Computed values

r²SCAN gives TaNi4Pd (F-43m) an average on-site plus induced spin moment μs per Ni of 0.19 μ_B. r2SCAN with HSE06 band edges gives Tb on AlGaAs2(001) (remark: this method failed a lab check: a barrier's change between two contacts on one III–V crystal; this method failed a lab check: a barrier's change between two nitrides or other such compounds on Si or Ge; 4f levels left out) an electron Schottky barrier of 0.36 eV. r2SCAN+SOC predicts that FrFeS2O8 (P-3) has a mL(Fe) with the spin axis along [1 0.02 0.02] of 0.015 μ_B and a mL(Fe) with the spin axis along [0.47 1 0.12] of 0.015 μ_B. r²SCAN predicts that Be2SeS (P-4m2) (remark: signs depend on the cell's orientation) has an electronic part of the linear electro-optic coefficient r13 of -0.47 pm/V and an electronic part of the linear electro-optic coefficient r51 of -0.47 pm/V. r²SCAN predicts that IrCoBaP2 (I-4m2) has a Vzz(Ir) of 4.36 ×10²¹ V/m², a η of the EFG at Ir of 0.00, an absolute value of the nuclear quadrupole coupling constant of iridium of 86.0 MHz and a max. NQR freq. (Ir) of 43.0 MHz. r²SCAN gives AlMnV (P4/nmm) an E_above_hull of 135 meV per atom. r2SCAN+U shifted to the HSE06 gap predicts that Y2CoFeO6 (C2/m) has a RI (long-wavelength limit) of 2.28, a high-frequency dielectric constant of 5.22, a n at 589 nm of 2.39, a long-wavelength refractive-index anisotropy of 0.049, a birefringence at 589 nm of 0.055 and a V-number of 15. r²SCAN predicts that the Mössbauer hyperfine parameters of 197Au in AuRh4Ti3 (R-3m) has a gold quadrupole splitting Δ of 0.06 mm/s, a Vzz(Au) of 0.59 ×10²¹ V/m² and a η of the EFG at Au of 0.00.